1. TiNbFe$_4$ intermetallic in F-43m, Os substituting for Fe (Os$_{\mathrm{Fe}}$), 1 in 16: mBEEF (remark: doubtful: it includes the strain energy of another functional's geometry) substitution energy -0.3 eV
2. CrGa$_4$ intermetallic in R-3m, Ti substituting for Cr (Ti$_{\mathrm{Cr}}$), 1 in 5: PET-OMat-S (machine-learned potential) substitution energy 0.5 eV
3. pyrite-type SiN$_2$, Pt substituting for Si (Pt$_{\mathrm{Si}}$), 1 in 8: DFT (LDA) (remark: doubtful: it includes the strain energy of another functional's geometry) substitution energy 4.4 eV
4. zirconium tin silicide (Zr$_5$Sn$_3$Si) in P6$_3$/mcm, Sb substituting for Sn (Sb$_{\mathrm{Sn}}$), 1 in 12: PET-MAD-S 1.6 (machine-learned potential) substitution energy -0.5 eV
5. zirconium palladium indium antimonide (Zr$_2$Pd$_2$InSb) in I-42d, Co substituting for Pd (Co$_{\mathrm{Pd}}$), 1 in 8: PET-OMat-S (machine-learned potential) substitution energy 0.6 eV
6. gamma-Ti3O5 in C2/c, Cr substituting for Ti (site 2 of 2), 1 in 12: DFT-HSE06 (remark: doubtful: it includes the strain energy of another functional's geometry) substitution energy -0.4 eV
7. La3Te4 in I-43d, Br substituting for Te, 1 in 16: DFT-PBEsol substitution energy 0.0 eV
8. titanium copper hydride (Ti$_2$CuH$_2$) in I4/mmm, Au substituting for Cu (Au$_{\mathrm{Cu}}$), 1 in 5: optPBE-vdW substitution energy -0.5 eV
9. Hf4ZrCN4 in I4mm, O substituting for N (site 1 of 4), 1 in 20: SevenNet-0 (machine-learned potential) substitution energy -1.1 eV
10. calcium copper zinc silicide (Ca$_2$CuZn$_4$Si$_3$) in C222, Sb substituting for Si (Sb$_{\mathrm{Si}}$) (4-fold site), 1 in 9: BEEF-vdW substitution energy -0.2 eV
11. rocksalt SrO, Bi substituting for Sr (Bi$_{\mathrm{Sr}}$), 1 in 16: TPSS (remark: doubtful: it includes the strain energy of another functional's geometry) substitution energy 5.4 eV
12. Sr$_2$Ir$_3$AgGa$_4$ intermetallic in C222, Hg substituting for Ga (Hg$_{\mathrm{Ga}}$) (site 3 of 3), 1 in 12: DFT-r2SCAN substitution energy 1.1 eV